Task: estimate the DFT (r2SCAN) result for the (100) surface of PtB (I4/mmm) (5.7 Å film) (remark: doubtful).
Answer: work function 5.0 eV